Calculated properties

We ran r²SCAN+rVV10 on EtOH adsorbed on α-cristobalite SiO2(101) with 4.9 Si-CH3 per nm² (coverage 0.61 per nm², intact) and found that its shortest H···acceptor distance in an O-H···O hydrogen bond from the adsorbate is 2.10 Å.